Ba4RhCuZn2 (P-6m2) / r2SCAN+rVV10 / single-crystal elastic constant C11: 38.7 GPa / single-crystal elastic constant C12: 23.4 GPa / single-crystal elastic constant C13: 7.5 GPa / single-crystal elastic constant C33: 25.0 GPa / single-crystal elastic constant C44: 2.4 GPa